DFT results

Compound  System  Theory  Remark  Average absolute ¹⁷O quadrupole coupling constant C_Q for 7 sites [MHz]  Smallest absolute ¹⁷O quadrupole coupling constant C_Q among 7 sites [MHz]  Upper end of the range of ¹⁷O C_Q magnitudes across 7 sites [MHz]  Site-to-site variation in the absolute ¹⁷O quadrupole coupling constant C_Q (1σ, 7 sites) [MHz]
amorphous multicomponent oxide with In, Ga and Zn cations in a mole ratio of 10:1:1  hydroxyl's O at an O vacancy holding two H (charge +2)  HSE06 on r2SCAN geometries  such values missed their lab check; a learned potential made the glass; some sites include a lasting rearrangement of the glass  5.71  2.42  6.87  1.57